the gas-phase dissociation CFBr2⁺ → CBr2 + F⁺ was studied in ωB97M-V//ωB97X-D3(BJ) (remark: not checked against measurements), where its ΔE_diss(0 K) equals 13.74 eV.